Computed values

| formula | symmetry | case | theory | remark | result |
|---|---|---|---|---|---|
| Pt₂Pd₃Zn₂ | - | thin (100)-oriented layer, ~13 Å thick, indexed on the ordered crystal's axes, outermost Pd replaced by Cu | PBEsol | - | density of states N(E) averaged over approximately EF ± 0.2 eV 0.577 states/eV per atom |
| IrPtTe₆ | No. 148 | (11-20)-oriented surface, 13.1 Å thick layer | HSE06 | - | density of states N(E) averaged over approximately EF ± 0.2 eV 0.340 states/eV per atom |
| Ti₅In₄Al | No. 123 | - | LDA | - | density of states N(E) averaged over approximately EF ± 0.2 eV 0.900 states/eV per atom |
| TiCo₂Al₂ | No. 107 | (100)-oriented surface, 11.2 Å thick layer | SOGGA | - | density of states N(E) averaged over approximately EF ± 0.2 eV 0.914 states/eV per atom; spin polarization P close to the Fermi level -7.31 %; largest local magnetic moment (spin contribution) 1.452 μB |
| Pd₂Au₆Al | No. 12 | (110)-oriented surface, 5.8 Å thick layer | r2SCAN | doubtful | density of states N(E) averaged over approximately EF ± 0.2 eV 0.290 states/eV per atom |
| MgAgSn | No. 139 | (110)-oriented surface, 9.0 Å thick layer | r2SCAN | - | density of states N(E) averaged over approximately EF ± 0.2 eV 0.265 states/eV per atom |
| La₃RhAu | No. 63 | (110)-oriented surface, 11.7 Å thick layer | r²SCAN+SOC | - | density of states N(E) averaged over approximately EF ± 0.2 eV 1.009 states/eV per atom |
| Pd₆Ag₅Bi | No. 65 | (010)-oriented surface, 18.7 Å thick layer | v2-sregTM | - | density of states N(E) averaged over approximately EF ± 0.2 eV 0.311 states/eV per atom |